Computed values

SiC (space group F-43m), in shear on (110) along [001], other stresses relaxed
functional: r2SCAN
d_min(Si–C) at peak stress (neighbor pairs of the unstrained lattice): 1.8 Å
length of the longest original Si–C bond at the stress maximum: 2.22 Å